1. trigonal Ba₃HfZrTiO₉ [P3m1], under biaxial strain of -1% in the (0001) plane: vdW-DF2 mean atomic volume 14.7 A^3/atom
2. HfAlSe [P4/nmm]: optB86b-vdW mean atomic volume 19.2 A^3/atom
3. cubic MgHfIrIn [F4̄3m]: TM mean atomic volume 17.4 A^3/atom
4. monoclinic Sr₂Ag₃In [Cm], at p = 1 GPa: DFT-HSE06 mean atomic volume 26.8 A^3/atom
5. tetragonal CaCo₂BP [I4mm]: DFT-PBEsol mean atomic volume 13.0 A^3/atom
6. La2RhAu [R3m]: WC mean atomic volume 26.9 A^3/atom
7. monoclinic LaScTa₂O₈ [C2], under biaxial strain of -3% in the (100) plane: r2SCAN+SOC mean atomic volume 12.0 A^3/atom
8. tetragonal SrRu₂GeP [I4mm]: r2SCAN+SOC mean atomic volume 18.5 A^3/atom